Computed values

At the HSE06 ΔSCF on r2SCAN geometries level, Zr on Al's site next to interstitial N in wurtzite AlN in P63mc (charge 0, atom: N with 1 N at 1.48 Å, 2 Al at 1.78 to 1.91 Å and 1 Zr at 2.08 Å, part of the defect) (remark: such values missed their lab check) shows a core-level N 1s binding-energy shift (relative to the perfect crystal) of 0.19 eV. According to r²SCAN, Ru_i in amorphous TeO2 (charge state 0, averaged over the lowest-energy site in each cell) (remark: this method missed its lab check; a learned potential made the glass) has a distance from Ru to its nearest atom of 2.04 Å. According to DD-r2SCAN, a missing oxygen atom next to a magnesium substitutional on silicon in alpha-quartz SiO2 in P3221, No. 154 (overall spin moment 0 μB when the defect charge is 0, 1 μB when it is -1, metastable arrangement when it is -1) (remark: such values missed their lab check) has a vertical photoionization energy (electron release from charge -1) of 6.56 eV and a vertical emission energy if radiative (hole capture at charge -1) of 4.02 eV. At the CCSD(T) with measured sublimation enthalpies level, the reaction 3 MoO2Br2(g) + 8 HCOOH(g) → Mo(s) + 2 MoOBr3(g) + 8 CO2(g) + 4 H2(g) + 4 H2O(g) shows a reaction enthalpy at 298 K of -1.86 eV. At the r²SCAN level, interstitial F at the Ga core of the 60° perfect dislocation in gallium arsenide GaAs in F-43m, No. 216 (Burgers vector 1/2⟨110⟩, line along ⟨110⟩, glide plane (111), core structure: glide set, with a 5/7 ring and a single period, one defect per 16.0 Å of line) (remark: this method missed its lab check in Si; includes the potential of a charged line, which depends on the cell) shows a binding energy to the dislocation (positive if they attract, charge -1) of 1.39 eV. According to optB88-vdW//rev-vdW-DF2, Al(CH3)Cl* dissociation to AlCl* + CH3* on Ni2Al3(10-11)-Al (remark: the same calculation in rev-vdW-DF2 missed its lab check; the barrier may be too low, as DFT didn't follow the whole path) has an activation barrier from the adsorbed reactant of 0.45 eV. According to harmonic transition-state theory on RPBE//rev-vdW-DF2, the reaction H2O* + O* → 2 OH* on Si-terminated NbSi2(10-12) precovered with 13.7 O per nm² (cell cross-section 1.53 nm^2) (remark: the surface itself rearranges; the layer has a lower arrangement that the search missed; the layer rearranges into a higher form than its reference, and a lower one may exist; may include a further rebuilding of the surface; the barrier may be too low, as DFT didn't follow the whole path) has a log10 of the backward rate constant in s⁻¹ (300 °C, per site at unit coverages) of -11.6. At the r2SCAN+rVV10//rev-vdW-DF2 level, H elimination from adsorbed cyclo[CH2CH2CH2CH2CH2CH2CH2CH] to cyclo[CH2CH2CH2CH2CH2CH2CHCH]* and H* on the η2-CuAl(001) surface terminated by both Al and Cu (axes b < c < a) (remark: the same calculation in rev-vdW-DF2 missed its lab check) shows an activation barrier from the adsorbed reactant of 1.09 eV. According to r²SCAN, wurtzite AlN co-doped with Zn (16.7% of cation sites) and Si (16.7% of cation sites) ((0001) film biaxially strained by +1%, one Al32Zn8Si8N48 SQS, P reversal in 48 f.u., lowest path found, path unconstrained) (remark: not checked against measurements) has a switching barrier of 87.9 meV per formula unit. At the harmonic transition-state theory on RPBE//rev-vdW-DF2 level, the reaction Hf(N(CH3)2)2(Cp)* → Hf(N(CH3)2)2* + (Cp)* on Si-terminated HfSi(210) (axes b < c < a) (remark: DFT didn't follow the whole path) shows a log10 of the forward rate constant in s⁻¹ (200 °C) of 1.7, a log10 of the forward rate constant in s⁻¹ (300 °C) of 4.0, a log10 of the forward rate constant in s⁻¹ (400 °C) of 5.5 and a log10 of the backward rate constant in s⁻¹ (300 °C, per site at unit coverages) of 7.3. According to DD-r2SCAN, a tungsten substitutional on hafnium next to a silicon substitutional on hafnium in hafnium zirconium oxide HfZrO4 in Pc, No. 7 (ordered alloy, ground-state structure in each charge state) (remark: not checked against measurements) has a transition level above valence band (+1/0) of 4.17 eV, a pressure coefficient of the transition level's height above the valence band (+1/0) of 16 meV/GPa and a pressure coefficient of the transition level's depth below the conduction band (+1/0) of -2 meV/GPa. At the transition-state theory on RPBE with r2SCAN+rVV10's prefactor level, a single W adatom on two layers of pseudomorphic Mo on Ta(110) (remark: not checked against measurements; the added element's arrangement is assumed) shows a rate per path of hopping in the easiest direction (25 °C) of 0.12 s⁻¹, a rate per path of hopping in the easiest direction (100 °C) of 58 s⁻¹, a rate per path of hopping in the easiest direction (250 °C) of 64000 s⁻¹ and a rate per path of hopping in the easiest direction (400 °C) of 3.1e+06 s⁻¹. At the r²SCAN level, osmium diffusion by exchange with a vacancy in Ag in Fm-3m, No. 225 (occupying the Ag lattice site, associated with a missing Ag atom) (remark: this method missed its lab check on differences between solutes) shows an activation energy of diffusion with equilibrium vacancies of 2.15 eV and an activation energy of diffusion at a fixed vacancy concentration of 1.31 eV. At the LAK on r2SCAN geometries level, an O atom (bonded to 1 Ga and 3 Zn; 3.03 Å from the defect) at an O vacancy (charge 0; the missing O was bonded to 2 Ga and 2 Zn; nearest metals Ga at 1.2 Å, Ga at 1.6 Å, Zn at 2.4 Å, Zn at 2.4 Å and Zn at 3.4 Å) in amorphous gallium zinc oxide with an atomic Ga:Zn ratio of 1:1 (remark: such values missed their lab check; a learned potential made the glass) shows a quadrupole coupling C_Q of ¹⁷O of -2.43 MHz. According to r2SCAN with semicore states, an O atom (bonded to 3 In and 1 Ga at 1.89 to 2.35 Å) in amorphous indium gallium zinc oxide with an atomic ratio of In:Ga:Zn = 2:1:2 (quenched structure 5, no defects) (remark: such values missed their lab check; a learned potential made the glass) has a quadrupole coupling C_Q of ¹⁷O of 2.95 MHz. According to PBE0-D3(BJ)/SMD//B3LYP-D4, the aqueous cleavage of the W-O bond of WO2(OH)-OWO2OH (a cluster model of WO3) by F⁻ (2 further explicit waters, etchant at 1 mol/L, a path on which the metal first binds the new group) (remark: this method missed its lab check; includes the metal's uptake of water; the metal may hold too few waters; forms with a further bridge, which can be much lower, were left out) has a Gibbs energy of the reactant complex relative to the separated reactants (25 °C) of -55.9 kJ/mol, a Gibbs energy of the first transition state relative to the separated reactants (W-F forms, 25 °C) of -38.1 kJ/mol, a Gibbs energy of the intermediate relative to the separated reactants (with the bond whole and a new group other than water on the metal, 25 °C) of -79.0 kJ/mol, a Gibbs energy of the second transition state relative to the separated reactants (W-O breaks and H transfer, 25 °C) of -45.7 kJ/mol and a Gibbs energy of the product complex relative to the separated reactants (25 °C) of -60.0 kJ/mol.